{"compound": "bare W(110)", "system": "reaction SiMe2(C2H4CF3)(NMe2) → SiMe2(C2H4CF3)* + NMe2* (SiMe2(C2H4CF3)(NMe2) = (dimethylamino)dimethyl(3,3,3-trifluoropropyl)silane), 1.13 nm² cell", "method": "r2SCAN+rVV10", "remark": "not checked against measurements", "reaction energy (from the separated reactants to the adsorbed products, with the surface annealed) [eV]": -2.55}
{"compound": "missing O atom with Se added, near the boundary of amorphous SiO₂ on amorphous InGaZnO₄ (model 2)", "system": "1.2 Å deep in a-InGaZnO₄, measured from interface 1", "method": "DFT-r2SCAN", "remark": "one site in one model; includes a wider rearrangement of the stack; not checked against measurements", "binding energy (positive if bound) relative to a free Se atom (charge +1 before and after) [eV]": 3.05}